Ag2SnTe3 [Cmc21], holes by r2SCAN with spin–orbit coupling (remark: The undoped crystal's own electrons and holes change the coefficient by 10 μV/K or more up to 10¹⁸ per cm³ at 300 K, up to 10¹⁹ at 600 K and up to 10²⁰ at 900 K, and the second set's often at heavier doping and lower temperature too. Those values, of which some even have their sign reversed, hang on the gap, and on giving electrons and holes the same relaxation time. r2SCAN usually makes a gap too narrow. HSE06 gives these bands a gap of 0.38 eV) -> max. power factor/τ (Seebeck magnitude ≥ 100 μV/K, T = 300 K) 4.2 ×10¹⁰ W/(m K² s)
β-germanium diselenide [P21/c] by r2SCAN with spin–orbit coupling -> undoped thermopower at 900 K with ∇T along the direction of best electrical conduction -551 μV K⁻¹, intrinsic thermopower along the second most conductive direction at 900 K 65 μV K⁻¹, 900 K undoped thermopower along the axis of third-highest σ -186 μV K⁻¹
EuCdB5O10 [P21/c], at 300 K by r2SCAN -> cubic anharmonic force as a percentage of the harmonic force at classical thermal displacements 12, percent 4-phonon contribution to τ⁻¹ of heat-carrying phonons 5, percentage of lattice thermal conductivity from wave-like tunnelling 15
HgZn3Se4 [Pmn21] by r2SCAN -> average total dielectric constant (electronic + ionic) 11.2, mean polar phonon frequency 23 meV, average phonon energy ⟨ħω⟩ 18 meV
CdIn4Br6 [P4/mnc] by r2SCAN+rVV10 -> rms vibrational amplitude of cadmium along a single axis at T = 298 K 0.151 Å, rms vibrational amplitude of indium along a single axis at T = 298 K 0.210 Å, rms vibrational amplitude of bromine along a single axis at T = 298 K 0.153 Å
Cu2SiSe2S [Cmc21], conduction-band electrons by r2SCAN with spin–orbit coupling (remark: The undoped crystal's own electrons and holes change the coefficient by 10 μV/K or more up to 10¹⁸ per cm³ at 900 K, and the second set's often at heavier doping and lower temperature too. Those values hang on the gap, and on giving electrons and holes the same relaxation time. r2SCAN usually makes a gap too narrow. HSE06 gives these bands a gap of 1.87 eV) -> Seebeck coefficient S at T = 900 K and doping concentration 1e+18 cm⁻³ -654 μV K⁻¹, Seebeck coefficient S at T = 900 K and doping concentration 1e+19 cm⁻³ -487 μV K⁻¹, Seebeck coefficient S at T = 900 K and doping concentration 1e+20 cm⁻³ -295 μV K⁻¹, Seebeck coefficient S at T = 900 K and doping concentration 1e+21 cm⁻³ -122 μV K⁻¹
calcium pyroniobate (Ca2Nb2O7) [Cmc21] by r2SCAN -> largest electro-optic tensor element r_ij 16.6 pm/V, maximum electro-optic figure of merit n³r 151 pm/V, max. EO figure of merit n³r/ε_r (ε_r parallel to the field) 4.97 pm/V
BiMgO3 [R3], conduction-band electrons by HSE06 with spin–orbit coupling -> (S²σ/τ)_max at T = 300 K 4.3 ×10¹⁰ W/(m K² s), (S²σ/τ)_max at T = 600 K 11 ×10¹⁰ W/(m K² s), (S²σ/τ)_max at T = 900 K 19 ×10¹⁰ W/(m K² s)
defect chalcopyrite cadmium gallium selenide by r2SCAN+rVV10 and r2SCAN (remark: signs depend on the cell's orientation) -> piezoelectric stress constant (e14) -0.17 C/m2, piezoelectric stress constant (e15) -0.03 C/m2, piezoelectric stress constant (e31) -0.01 C/m2, piezoelectric stress constant (e36) -0.19 C/m2
calcium hafnate (CaHfO3) [P4/mbm] by r2SCAN (remark: has imaginary modes) -> most negative vibrational frequency of the lattice -182 cm^-1, phonon cut-off frequency ν_max 849 cm^-1, highest zone-center longitudinal optical phonon frequency 794 cm^-1
BiAuOS [C2/m] by HSE06 with spin–orbit coupling -> σ/τ at zero doping and T = 300 K 0.73 ×10¹⁸ per Ω m s, σ/τ at zero doping and T = 600 K 2.6 ×10¹⁸ per Ω m s, σ/τ at zero doping and T = 900 K 5.0 ×10¹⁸ per Ω m s
Sr4SeS3 [C2/m], at 300 K by r2SCAN+rVV10 -> cubic anharmonic force as a percentage of the harmonic force at classical thermal displacements 18, percent 4-phonon contribution to τ⁻¹ of heat-carrying phonons 7, percentage of lattice thermal conductivity from wave-like tunnelling 2